Simulation summary

Formula & Symmetry & Method & Remark & Mixing energy relative to Cu2HPS4 and Li2HPS4 in the P1 structure [meV per atom] \\
\hline
LiCuHPS4 & P1 & LDA & doubtful: it includes the strain energy of another functional's geometry & 6.841 \\